Computed values

EAM (force field) predicts that trigonal Ti<sub>4</sub>W<sub>5</sub> intermetallic (space group P-3m1) has a softest optical mode frequency at q = 0 (negative if unstable) of 102.4 cm^-1.

r²SCAN gives monoclinic yttrium niobium oxide YNbO<sub>4</sub> (space group P2/c) an average distance from the Y site to its 6 nearest neighbors of 2.333 Å.

r²SCAN gives hexagonal cesium potassium palladium silicide CsKPdSi<sub>2</sub> (space group P-6m2) a m<sub>e</sub>* of 0.34 m_e.

HSE06 predicts that rhombohedral B<sub>2</sub>FeInO<sub>6</sub> (space group R-3) (-1% [11-20] uniaxial strain) (remark: not the ground state) has a magnetic moment of 0.5 μB/atom.